First-principles data

Task: estimate the HSE06 on r2SCAN geometries result for interstitial Mo in amorphous GeS2 (EF = E_CBM − Eg/2) (remark: not checked against measurements; a learned potential made the glass; no lower charge was tried; the guest binds to a flaw of the glass in some cells).
Answer: most stable charge state 0.00 e

Q: What does PBEsol (partly with r2SCAN force constants) + T-matrix give for the Al_Hf defect in monoclinic HfO2 (in the q = +1 charge state) (remark: not checked against measurements; the defect's scattering is probably a little low; a charged defect's resonance can depend on the cell's size; the host's anharmonic force constants fit less well than usual; rough, as a distortion around the defect is nearly unstable)?
A: The lowest resonant phonon-scattering frequency, sharp or broad, from the scattering phase shifts is 1.9 THz.

Q: What does DFT-r2SCAN give for an O atom (bonded to 3 In and 1 Ga; 3.14 Å from the defect) at an O vacancy (charge 0; the missing O was bonded to 1 Ga and 3 Zn; nearest metals Ga at 1.6 Å, Zn at 1.7 Å, Zn at 1.9 Å, Zn at 2.4 Å and Zn at 3.4 Å) in non-crystalline In–Ga–Zn oxide with [In]:[Ga]:[Zn] = 2:1:3 (remark: such values missed their lab check; a learned potential made the glass)?
A: The C_Q(¹⁷O) is 2.39 MHz and the quadrupole asymmetry parameter η is 0.78.

Task: estimate the DFT-HSE06 result for the Pd_i defect in trigonal Te (remark: an unsure finite-size correction; a lower state may be missing; spin-orbit coupling matters here, and is left out; less sure for a partly filled d or f shell; a charge may not be stable; this method missed its lab check).
Answer: trap level Et − Ev (2+/0) 0.04 eV and trap depth Ec − Et (2+/0) 0.58 eV

Q: What does B3LYP-D4/C-PCM give for the third transition state in the aqueous oxidation of the Si-H bond of Si(SiH3)(CH3)(OH)-H (a cluster model of silicon with carbon) by peracetic acid (3 further explicit waters, etchant at 1 mol/L, multistep oxidation; at this point: H-O forms, Si-H breaks, O-O breaks and H transfer)?
A: The silicon–hydrogen separation along the bond to the leaving group is 1.587 Å and the absolute value of the imaginary frequency is 547 cm⁻¹.

Task: estimate the harmonic transition-state theory on r2SCAN+rVV10//rev-vdW-DF2 result for the SiHCl2–H bond-breaking step SiH2Cl2* → SiHCl2* + H* on Si-terminated Mo3Si(110) with 3.7 PF3 nm⁻² preadsorbed (A = 1.35 nm²) (remark: the same calculation in rev-vdW-DF2 missed its lab check on clean surfaces' barriers; the layer rearranges into a higher form than its reference, and a lower one may exist).
Answer: log10 of the site-normalized backward rate constant in s⁻¹ at unit coverages, 300 °C 9.5 and common logarithm of the reaction probability per surface collision from the gas phase at 300 °C, layer blocking not included 0.0

Task: estimate the G₀W₀@r2SCAN + r2SCAN+rVV10 relaxation energies result for the I_Te defect in Mg3CdTe4 (space group P-43m) (chemically ordered alloy) (remark: spin-orbit coupling matters here, and is left out; the host's gap may be too narrow; not converged with the cell's size; not checked against measurements).
Answer: trap level Et − Ev (1+/1-) 2.94 eV

Q: What does r2SCAN + transition-state theory with a kT/h prefactor give for oxygen vacancy near the HfSiO4/Si(001) interface (7.1 Å into the amorphous HfSiO4 from interface 1, the upper (001) face of Si against HfSiO4, total charge 0, reaction: the O vacancy + H2 → 2 H on its cations) (remark: one path at one site in one model; not checked against measurements)?
A: The base-10 logarithm of the zero-point-corrected forward rate in s⁻¹ at 125 °C is 5.2, the base-10 logarithm of the zero-point-corrected forward rate in s⁻¹ at 400 °C is 8.6, the base-10 logarithm of the reverse rate constant (s⁻¹) including zero-point energy at 125 °C is -0.9 and the base-10 logarithm of the reverse rate constant (s⁻¹) including zero-point energy at 400 °C is 5.0.

Q: What does HSE06//r2SCAN+rVV10 give for the reaction H(surface) + HBr(g) → Br(surface) + H2(g) on 4H-SiC(000-1), with one H on each top C atom, after replacing 3.1 H per nm² by Br (0.98 nm² cell) (remark: r2SCAN+rVV10 missed its lab check on metals; on the hexagonally stacked one of this polytype's two terraces)?
A: The ΔEr averaged over coverage from 0 to this value is 0.81 eV and the interval-averaged reaction energy (coverage from 1.0/nm² to the current coverage) is 0.84 eV.

Q: What does RPBE at r2SCAN's lattice give for N_O-Sc_Zr in monoclinic ZrO2 (space group P2_1/c) (charge state +1, 3-fold coordinated O site, C1 symmetry)?
A: The d(N–O) at the defect is 1.396 Å.

Task: estimate the harmonic transition-state theory on optB88-vdW//rev-vdW-DF2 result for the cleavage of SiH2Cl2* into SiHCl2* and H* on the (100) face of Co/Si-terminated CoSi predosed with 0.6 iPr-dad per square nanometre (1.56 nm² cell, iPr-dad: 1,4-diisopropyl-1,4-diazabutadiene) (remark: the same calculation in rev-vdW-DF2 missed its lab check on clean surfaces' barriers; an adsorbed state may be short-lived).
Answer: log10 of the forward rate constant in s⁻¹ at 200 °C 10.2, log10 of the forward rate constant in s⁻¹ at 300 °C 10.8 and log10 of the forward rate constant in s⁻¹ at 400 °C 11.2

Q: What does PBEsol + SOC + Landauer transport give for Al at the Σ9 (114)[1-10] symmetric tilt grain boundary in bcc W (substituting for W, 1.17 solute atoms per nm²) (remark: the same calculation in r2SCAN missed its lab check on pure metals' clean boundaries; the functionals differ widely on the added resistance; may not be converged)?
A: The change in specific resistance relative to the clean grain boundary is -0.060 fΩ m², the Sharvin-corrected specific resistance is 1.54 fΩ m², the R̄ is 55.5 % and the specific Landauer conductance (per unit area) is 0.3598 ×10¹⁵ S/m².

Task: estimate the r2SCAN ΔSCF on r2SCAN+rVV10 geometries result for a Si atom (in Cl5H5HfN3Si2; bonded to 2 N, 2 Cl and Si) of the adsorbed product of the step Hf-N-H* + Si2Cl6 → Hf-N-Si(SiCl3)Cl2* + HCl (earlier: HfCl4 binds at N-H and loses Cl as HCl, then NH3 replaces the grafted group's Cl with NH2, releasing HCl (three times); SiCl3 = trichlorosilyl) on β-Si3N4(0001) with 6.0 NH2 and 6.0 NH per nm² (coverage 0.67 per nm²) (remark: not checked against measurements; the product may have lower forms).
Answer: Si 2p3/2 core-level shift with respect to Si bound to 3 Cl and another Si in gaseous Si2Cl6 -4.27 eV, initial-state Si 2p3/2 CLS vs. Si with 3 Cl and one Si as nearest neighbors in Si2Cl6 vapor -3.26 eV and Si 2p3/2 final-state shift vs. Si with 3 Cl and one Si as nearest neighbors in Si2Cl6 vapor -1.01 eV

Task: estimate the HSE06 ΔSCF on r2SCAN+rVV10 geometries result for a surface O atom (bonded to 2 In, and to Si of the adsorbate; level with the adsorbate-free surface's top heavy atom) beside the adsorbed product of the step O-H* + SiH(NMe2)3 → O-SiH(NMe2)2* + HNMe2 on hydroxylated bixbyite In2O3(111) surface with 3.4 bridging OH groups per nm² (adsorbate coverage of 0.56 per nm²) (remark: its lab check passed, but had no case like this; the product may have lower forms).
Answer: EB(O 1s) (adsorbate-free surface E_vac = 0, calibrated to one experimental line) 534.85 eV and O 1s chemical shift referenced to the substrate's own O 1s line 1.02 eV

Task: estimate the ωB97M-V//r2SCAN+rVV10 result for the reaction Zr* + 4 F* + 4 HCOOH(g) → Zr vacancy + Zr(HCOO)4(g) + 4 HF(g) at a top Zr atom (originally bonded to 6 F) on β-ZrF4 (-111) surface (cell area 1.80 nm²) (remark: r2SCAN+rVV10 missed its lab check on which materials etch).
Answer: ΔE_rxn per atom removed (overall reaction) 3.43 eV

Task: estimate the RPBE on rescaled PBEsol geometries result for a freestanding 1.13 nm (111) film of Pt (space group Fm-3m) (slab of 5 atomic layers, ordered N adlayer (7.5 atoms/nm²) on the top surface, 300 K, transport along [10-1]) (remark: not checked against measurements).
Answer: Sharvin conductance per width GSh/W at a Fermi-level offset of -0.2 eV 18.7 G₀/nm, Sharvin conductance per width GSh/W at a Fermi-level offset of -0.1 eV 19.6 G₀/nm, Sharvin conductance per width GSh/W at a Fermi-level offset of +0.1 eV 15.3 G₀/nm and Sharvin conductance per width GSh/W at a Fermi-level offset of +0.2 eV 12.6 G₀/nm